{"formula": "the gas-phase dissociation CoOBr2 → CoBr2 + O", "xc": "PBE0-D3(BJ)//ωB97X-D3(BJ)", "remark": "not checked against measurements", "bond cleavage energy at 0 K [eV]": 1.76}